PBEsol + Landauer transport run on Σ17 (223) twin boundary in B20 CoSi (remark: the same calculation in r2SCAN missed its lab check on pure metals' clean boundaries; a lower structure may exist; sensitive to the cell, as the crystal has few channels; its magnetic state is unsure) finished: specific resistance of one spin channel alone (spin up) = 36.9 fΩ m², specific resistance of one spin channel alone (spin down) = 33.3 fΩ m²
LDA + Landauer transport run on Co-substituted Σ5 (210)[001] STGB (Al site) of CsCl-type RuAl, 2.51 solute atoms per nm² (remark: the same calculation in r2SCAN missed its lab check on pure metals' clean boundaries; the functionals differ widely on the added resistance; what a magnetic solute adds depends strongly on the functional; the functionals differ on the solute's moment; may not be converged) finished: specific resistance of one spin channel alone (spin up) = 3.55 fΩ m², specific resistance of one spin channel alone (spin down) = 3.35 fΩ m²